Calculated properties

Calculations on interstitial aluminum (Al(i)) in PtAl2 [Fm-3m, cubic] with r²SCAN yield a ΔV_rel, 192-site supercell of 6.7 Å³, a distance from the point-defect atom to the closest aluminum atom of 2.71 Å and a Bader charge of the Al defect atom of 1.70 e. With RPBE, we obtain for Zr on Cu's site in Cu [Fm-3m] (remark: the same calculation in PBEsol missed its lab check) a relaxation volume of 11.9 Å³, a rate of change of formation energy with (111) in-plane biaxial tensile strain of -121 meV/% and a ∂E_form/∂ε for [100] uniaxial loading with free lateral relaxation, tensile strain positive of -17 meV/%. Calculations on interstitial S in β-Si3N4 [P63/m] (in the lowest form on its migration path) with HSE06 (remark: not checked against measurements) yield a relaxation volume in charge state 0 of 4.5 Å³. Calculations on the oxygen-oxygen pair (O(N)–O(N)) in wurtzite AlN (ground-state structure at each charge state q) with HSE06 (remark: not checked against measurements) yield a relaxation volume of the defect with charge -2, electron chemical potential at the VBM of 10.2 Å³, a defect relaxation volume in charge state -2 at EF = E_CBM of -3.8 Å³, a ∂E^f/∂ε_biax, (001) plane, tensile ε > 0, q = -2, EF = VBM of -429 meV/% and a slope of defect formation energy vs. tensile strain, uniaxial stress along [100], charge -2, Fermi level at the valence band edge of -152 meV/%. Calculations on the aluminum vacancy (V(Al)) in Al4Ca [I4/mmm, tetragonal] (Al 4e site) with r²SCAN yield a ΔV_rel, 180-site supercell of -17.1 Å³ and a minimum distance between the vacant lattice site and Al of 2.25 Å. With RPBE, we obtain for substitutional rhodium on the aluminum site (Rh(Al)) in CsCl-type RuAl (remark: not checked against measurements) a relaxation volume of 2.0 Å³, a rate of change of formation energy with (001) in-plane biaxial tensile strain of -26 meV/% and a ∂E_form/∂ε for [100] uniaxial loading with free lateral relaxation, tensile strain positive of -9 meV/%. With r²SCAN, we obtain for the arsenic-boron pair (As(Si)–B(Si)) in alpha-quartz SiO2 [P3221, trigonal] (ground-state structure at each charge state q) (remark: not checked against measurements) a relaxation volume of the defect with charge +1, electron chemical potential at the VBM of -18.0 Å³ and a defect relaxation volume in charge state +1 at EF = E_CBM of -3.1 Å³. With HSE06, we obtain for interstitial Ga in 4H-SiC [P63mc] (in the lowest form on its migration path) (remark: a rival form or path lies close; not checked against measurements) a relaxation volume of the defect with charge +3, electron chemical potential at the VBM of 12.4 Å³ and a defect relaxation volume in charge state +3 at EF = E_CBM of 13.5 Å³. With DD-r2SCAN, we obtain for the fluorine-hydrogen pair (F(i)–H(i)) in fluorite CaF2 (ground-state structure at each charge state q) (remark: not checked against measurements) a relaxation volume in charge state 0 of 8.9 Å³, a slope of the defect formation energy versus biaxial strain in the (001) plane (tensile positive) for charge state 0 of -76 meV/%, a strain derivative of the defect formation energy for uniaxial stress along [110] (tensile strain positive), charge state 0, minimum over defect orientations of -38 meV/% and a strain sensitivity of the defect formation energy under [110] uniaxial tensile stress, signed maximum over orientations (q = 0) of -4 meV/%. With HSE06, we obtain for substitutional cobalt on the hafnium site (Co(Hf)) in HfZrO4 [Pc, monoclinic] (alloy with ordered site occupancies, energetically preferred defect structure taken separately for each charge) (remark: not checked against measurements) a relaxation volume of the defect with charge -3, electron chemical potential at the VBM of 6.3 Å³ and a defect relaxation volume in charge state -3 at EF = E_CBM of 1.1 Å³. With DD-r2SCAN, we obtain for the germanium-vacancy pair (Ge(In)–V(In)) in ZB InP (ground-state configuration along the migration path) (remark: the same calculation in r2SCAN missed its lab check) a relaxation volume of the defect with charge -2, electron chemical potential at the VBM of -31.7 Å³ and a defect relaxation volume in charge state -2 at EF = E_CBM of -59.8 Å³. With r2SCAN (VASP), we obtain for P_Al at the ISF on the (111) plane in Al [Fm-3m, cubic] a relaxation volume far from the fault of -1.8 Å³. Calculations on interstitial N in Rh [Fm-3m] (most stable site, N next to 6 Rh) with r²SCAN (remark: rough, from a coarse k-mesh) yield a relaxation volume of 8.9 Å³. With HSE06, we obtain for C on O's site in rutile SnO2 [P42/mnm] (in its lowest form at each charge) (remark: not checked against measurements) a relaxation volume of the defect with charge -1, electron chemical potential at the VBM of 8.1 Å³ and a defect relaxation volume in charge state -1 at EF = E_CBM of -0.7 Å³. With HSE06, we obtain for interstitial Ag in CuAu-I ordered InGaAs2 [P-4m2] (an ordered alloy, in the lowest form on its migration path) (remark: a rival form or path lies close; not checked against measurements) a relaxation volume of the defect with charge +1, electron chemical potential at the VBM of 16.2 Å³ and a defect relaxation volume in charge state +1 at EF = E_CBM of 32.9 Å³. Calculations on the vacancy-hydrogen pair (V(Al)–H(i)) in rhombohedral perovskite LaAlO3 (ground-state structure at each charge state q) with DD-r2SCAN (remark: rough, as the host's stress is far from linear; not checked against measurements) yield a relaxation volume of the defect with charge -2, electron chemical potential at the VBM of 6.9 Å³, a defect relaxation volume in charge state -2 at EF = E_CBM of 9.6 Å³, a ∂E^f/∂ε_biax, (001) plane, tensile ε > 0, q = -2, EF = VBM of -147 meV/%, a strain derivative of the defect formation energy for uniaxial stress along [100] (tensile strain positive), charge state -2, EF at the VBM, minimum over defect orientations of -69 meV/% and a max. dE_f/dε over orientations (uniaxial stress ∥ [100], tensile ε > 0, q = -2, EF = E_VBM) of -11 meV/%. With r²SCAN, we obtain for the boron-fluorine pair (B(Ga)–F(i)) in wurtzite GaN [P63mc, hexagonal] (ground-state structure at each charge state q) (remark: not checked against measurements) a relaxation volume of the defect with charge -1, electron chemical potential at the VBM of 2.3 Å³, a defect relaxation volume in charge state -1 at EF = E_CBM of -3.5 Å³, a ∂E^f/∂ε_biax, (001) plane, tensile ε > 0, q = -1, EF = VBM of 260 meV/% and a slope of defect formation energy vs. tensile strain, uniaxial stress along [100], charge -1, Fermi level at the valence band edge of 88 meV/%. Calculations on the phosphorus-phosphorus pair (P(Ge)–P(Ge)) in diamond-cubic Ge [Fd-3m, cubic] (ground-state structure at each charge state q) with DD-r2SCAN (remark: the pair may not be bound) yield a relaxation volume of the defect with charge +2, electron chemical potential at the VBM of -4.4 Å³, a defect relaxation volume in charge state +2 at EF = E_CBM of 11.0 Å³, a ∂E^f/∂ε_biax, (001) plane, tensile ε > 0, q = +2, EF = VBM of 27 meV/%, a strain derivative of the defect formation energy for uniaxial stress along [110] (tensile strain positive), charge state +2, EF at the VBM, minimum over defect orientations of 13 meV/% and a max. dE_f/dε over orientations (uniaxial stress ∥ [110], tensile ε > 0, q = +2, EF = E_VBM) of 14 meV/%. With r²SCAN, we obtain for C on O's site next to Si on Hf's site in monoclinic HfO2 [P21/c] (in its lowest form at each charge) (remark: not checked against measurements) a relaxation volume of the defect with charge +2, electron chemical potential at the VBM of -2.4 Å³, a defect relaxation volume in charge state +2 at EF = E_CBM of -0.7 Å³, a ∂E^f/∂ε_biax, (001) plane, tensile ε > 0, q = +2, EF = VBM of -57 meV/% and a slope of defect formation energy vs. tensile strain, uniaxial stress along [100], charge +2, Fermi level at the valence band edge of -45 meV/%. With r²SCAN, we obtain for nitrogen trapped by the titanium vacancy in TiAl [P4/mmm, tetragonal] (2 Al and 3 Ti around the nitrogen atom) (remark: run without spin, though r2SCAN would give the crystal moments; rough, from a coarse k-mesh) a relaxation volume of -2.1 Å³. With DD-r2SCAN, we obtain for the germanium-hydrogen pair (Ge(La)–H(i)) in A-La2O3 (ground-state structure at each charge state q) (remark: not checked against measurements) a relaxation volume of the defect with charge +2, electron chemical potential at the VBM of 3.8 Å³, a defect relaxation volume in charge state +2 at EF = E_CBM of 4.8 Å³, a ∂E^f/∂ε_biax, (001) plane, tensile ε > 0, q = +2, EF = VBM of 211 meV/%, a strain derivative of the defect formation energy for uniaxial stress along [100] (tensile strain positive), charge state +2, EF at the VBM, minimum over defect orientations of 9 meV/% and a max. dE_f/dε over orientations (uniaxial stress ∥ [100], tensile ε > 0, q = +2, EF = E_VBM) of 58 meV/%. With r²SCAN, we obtain for interstitial aluminum (Al(i)) in Os2Al3 [I4/mmm, tetragonal] (remark: a host atom left its site as it relaxed) a ΔV_rel, 245-site supercell of 24.5 Å³ and a distance from the point-defect atom to the closest aluminum atom of 2.26 Å. Calculations on interstitial rhodium (Rh(i)) in RhAl [Pm-3m, cubic] with r²SCAN (remark: a host atom left its site as it relaxed) yield a ΔV_rel, 216-site supercell of 29.3 Å³, a distance from the point-defect atom to the closest aluminum atom of 2.21 Å and a Bader charge of the Rh defect atom of -1.71 e. With PBEsol, we obtain for As on Si's site in MnP-type NiSi [Pnma] (remark: not checked against measurements) a relaxation volume of 3.4 Å³, a rate of change of formation energy with (001) in-plane biaxial tensile strain of -53 meV/% and a ∂E_form/∂ε for [100] uniaxial loading with free lateral relaxation, tensile strain positive of -11 meV/%. Calculations on substitutional vanadium on the copper site in θ-CuAl2 with PBEsol (remark: not checked against measurements) yield a relaxation volume of 5.1 Å³, a m_loc (solute) of 0.0 μ_B, a change in total magnetic moment due to the defect of 0.0 μ_B, a rate of change of formation energy with (001) in-plane biaxial tensile strain of -64 meV/% and a ∂E_form/∂ε for [100] uniaxial loading with free lateral relaxation, tensile strain positive of -21 meV/%. With HSE06, we obtain for substitutional cadmium on the silicon site (Cd(Si)) in zincblende SiGe [F-43m, cubic] (alloy with ordered site occupancies, energetically preferred defect structure taken separately for each charge) (remark: not checked against measurements) a relaxation volume of the defect with charge -2, electron chemical potential at the VBM of 12.1 Å³, a defect relaxation volume in charge state -2 at EF = E_CBM of 17.7 Å³, a ∂E^f/∂ε_biax, (001) plane, tensile ε > 0, q = -2, EF = VBM of -83 meV/% and a slope of defect formation energy vs. tensile strain, uniaxial stress along [110], charge -2, Fermi level at the valence band edge of -40 meV/%. With HSE06, we obtain for a manganese interstitial defect (Mn(i)) in diamond (C) (ground-state configuration along the migration path) (remark: a doubtful electronic state; the same calculation in r2SCAN missed its lab check) a relaxation volume of the defect with charge +1, electron chemical potential at the VBM of 14.9 Å³ and a defect relaxation volume in charge state +1 at EF = E_CBM of 15.8 Å³. Calculations on substitutional magnesium on the copper site (Mg(Cu)) in cuprite (Cu2O) (ground-state structure at each charge state q) with r²SCAN (remark: not checked against measurements) yield a relaxation volume in charge state 0 of -11.1 Å³. Calculations on the aluminum vacancy (V(Al)) in Ru2Al3 [I4/mmm, tetragonal] (Al 4e site) with r²SCAN yield a ΔV_rel, 245-site supercell of -6.0 Å³ and a minimum distance between the vacant lattice site and Ru of 2.48 Å. With r²SCAN, we obtain for a carbon interstitial defect (C(i)) in CoSi2 [Fm-3m, cubic] (with one cobalt atom dislodged from its original site) a ΔV_rel, 192-site supercell of 6.1 Å³, a distance from the point-defect atom to the closest cobalt atom of 2.07 Å and a Bader charge of the C defect atom of -2.18 e. With r²SCAN, we obtain for a sulfur interstitial defect (S(i)) in IrAl [Pm-3m, cubic] (energetically preferred site, S with 2 Al and 3 Ir neighbors) (remark: the real crystal is probably full of vacancies, unlike this ideal one; rough, from a coarse k-mesh) a relaxation volume of 25.3 Å³. With r²SCAN, we obtain for the gold-vacancy pair (Au(Ti)–V(Ti)) in rocksalt TiN [Fm-3m, cubic] (ground-state configuration along the migration path) (remark: not checked against measurements) a relaxation volume of 7.8 Å³.